Computed values

Compound & Space group & Functional & Result \\
\hline
Cu3Ag & I4/mmm & r2SCAN & mean Bader basin volume (Cu) 12.0 Å³; mean Bader basin volume (Ag) 15.6 Å³ \\
trigonal NbVGaC & P-3m1, trigonal & r2SCAN & mean Bader basin volume (Nb) 13.4 Å³; mean Bader basin volume (V) 9.7 Å³; mean Bader basin volume (Ga) 18.7 Å³; mean Bader basin volume (C) 10.9 Å³ \\
Co(C4H6N8)(N3)2 & P-1 & r2SCAN+rVV10 & mean Bader basin volume (Co) 9.2 Å³; mean Bader basin volume (C) 8.1 Å³; mean Bader basin volume (N) 12.6 Å³; mean Bader basin volume (H) 5.0 Å³ \\
rhombohedral Mo15Se19 & R-3c, rhombohedral & r2SCAN & mean Bader basin volume (Mo) 14.1 Å³; mean Bader basin volume (Se) 29.3 Å³ \\
armstrongite (CaZrSi6O15·2H2O) & - & r2SCAN & mean Bader basin volume (Ca) 12.0 Å³; mean Bader basin volume (Zr) 10.0 Å³; mean Bader basin volume (H) 2.1 Å³; mean Bader basin volume (Si) 2.7 Å³; mean Bader basin volume (O) 18.2 Å³ \\
orthorhombic Ba2GeN & Pnma, orthorhombic & r2SCAN+rVV10 & mean Bader basin volume (Ba) 28.4 Å³; mean Bader basin volume (Ge) 36.6 Å³; mean Bader basin volume (N) 16.6 Å³ \\
tetragonal Rb2CaYbSb2 & P-4m2, tetragonal & r2SCAN+rVV10 & mean Bader basin volume (Rb) 34.2 Å³; mean Bader basin volume (Ca) 16.5 Å³; mean Bader basin volume (Yb) 21.9 Å³; mean Bader basin volume (Sb) 65.6 Å³ \\
monoclinic La4Ni2In5 & P2/m, monoclinic & r2SCAN & mean Bader basin volume (La) 24.0 Å³; mean Bader basin volume (Ni) 20.0 Å³; mean Bader basin volume (In) 31.0 Å³ \\